Simulation summary

With RPBE//r²SCAN+rVV10, we obtain for the reaction 1/2 I2(g) → I(surface) on initially unpassivated tungsten (110) surface with iodine adsorbed to an areal density of 3.5 atoms/nm² (0.85 nm² surface cell) (remark: r2SCAN+rVV10 missed its lab check) an avg. reaction energy, zero to current coverage of -1.93 eV and a mean energy change of the reaction on going from 1.2 nm⁻² to this coverage of -1.91 eV.